silicon carbide (space group P6<sub>3</sub>mc), Si PKA, polytype 4H, site: one of the inequivalent positions, coordination: 4 C, cell: 192 atoms at 0 K, recoil direction: [0 1 -1 0.21], angle to bonded-neighbor direction: 68°, impact parameter: 1.7 Å to Si lying 2.6 Å ahead, recoil energy: 24.8 eV, one run
functional: RPBE on r2SCAN geometries
remark: not checked against measurements
potential energy over the perfect crystal's (at the trajectory's highest frame): 20.69 eV

ordered Si<sub>0.5</sub>Ge<sub>0.5</sub> (space group F-43m), Ge PKA, E<sub>PKA</sub> = 20.6 eV, one run, T = 0 K, 144 atoms, CN = 4 (Si), initial velocity along [1 0.08 0.09], 55° off the PKA→bonded neighbor vector, impact parameter b = 1.4 Å to Si 4.4 Å ahead
functional: r2SCAN molecular dynamics
potential energy over the perfect crystal's (at 5.9 fs): 1.09 eV
potential energy over the perfect crystal's (at 9.05 fs): 2.24 eV
potential energy over the perfect crystal's (at 12.31 fs): 3.40 eV
potential energy over the perfect crystal's (at 17.45 fs): 4.66 eV
potential energy over the perfect crystal's (at 26.65 fs): 5.90 eV
potential energy over the perfect crystal's (at 40.46 fs): 8.14 eV

magnesium oxide (space group Fm-3m), O PKA, E<sub>PKA</sub> = 35.7 eV, one run, T = 0 K, 184 atoms, CN = 6 (Mg), initial velocity along [0.59 -0.85 -1], 46° off the PKA→bonded neighbor vector, impact parameter b = 0.8 Å to Mg 3.5 Å ahead
functional: RPBE on r2SCAN geometries
remark: not checked against measurements
potential energy over the perfect crystal's (at the trajectory's highest frame): 27.29 eV